DFT results

Q: What does r2SCAN ΔSCF on r2SCAN+rVV10 geometries give for a surface Mo atom (bonded to 10 Mo, and to C and Pt of the adsorbate; level with the adsorbate-free surface's top heavy atom) beside intact adsorbed Pt(MeCp)Me3 on bare Mo(110) slab (coverage 0.89 × 10¹⁴ cm⁻²) (remark: its lab check passed, but had no case like this; partly dissociated, with a bond stretched by over 18%)?
A: The BE(Mo 3d5/2) relative to the Fermi edge with single-line experimental calibration is 227.85 eV, the Mo 3d5/2 core-level shift with respect to the substrate line is -0.05 eV, the Mo 3d5/2 initial-state shift vs. the substrate line is 0.05 eV and the Mo 3d5/2 final-state shift vs. the substrate line is -0.10 eV.